Simulation summary

[PET-OMat-S (machine-learned potential)] monoclinic Zr2VSe2S4 in C2/m (remark: doubtful: it includes the strain energy of another functional's geometry): ΔH_mix relative to VZr2S6 (P-31m) and VZr2Se6 (P-31m) = -0.608 meV per atom